We ran r2SCAN meta-GGA on the (Sn(Ga) + H(i)) complex in beta-Ga2O3 in C2/m (0 charge state, on the gallium site with 6 oxygen neighbors between 1.94 and 2.07 Å) (remark: such values missed their lab check, which had only other elements) and found that its initial-state Ga 2p binding-energy shift from the perfect crystal (mean over 2 atoms 2.2 Å from the defect's centre) is -0.37 eV, its initial-state Ga 2p binding-energy shift from the perfect crystal (mean over 2 atoms 3.9 Å from the defect's centre) is -0.04 eV and its initial-state Ga 2p binding-energy shift from the perfect crystal (one atom 4.2 Å from the defect's centre) is -0.26 eV.